First-principles data

| crystal | space group | case | method | E$_{b}$ of one added F atom [eV] | relaxation volume of one F interstitial [Å^3] | Δμ$_{tot}$ of the cell upon incorporation of a single F atom [Bohr magnetons] |
|---|---|---|---|---|---|---|
| Ca$_{2}$PdIn$_{8}$ | P4/mmm, No. 123 | point defect F$_{i}$ | r2SCAN | 3.46 | 16.8 | 0.00 |